First-principles data

## InGaZnO4 in a low-density amorphous state at 4.75 g/cm³, Zn atom (bonded to 4 O; 2.86 Å from the defect) at interstitial H (charge -1; as a hydroxyl; nearest metals Zn at 2.6 Å, In at 2.8 Å, In at 2.8 Å, Zn at 2.9 Å and Zn at 3.1 Å)
r2SCAN results
remark: not checked against measurements; a learned potential made the glass; it may ionize in a larger cell; metals trap two of the electrons, and in HSE06 such forms are almost never as stable as charge +1; without the cell's charged background, about 0.2 eV higher per unit of positive charge; with the core hole its sign may differ
initial-state Zn 1s binding-energy shift (relative to its element's mean in the defect-free film): -0.61 eV
initial-state Zn 1s binding-energy shift (relative to the same atom without the defect): -0.48 eV